ZrGeO4 (I4_1/a, No. 88) | GGA-PBEsol | shear modulus (Hill average) 92.12 GPa | Young's modulus (Hill average) 243.0 GPa | elastic constant C11 407.0 GPa | elastic constant C12 174.5 GPa | elastic constant C13 136.8 GPa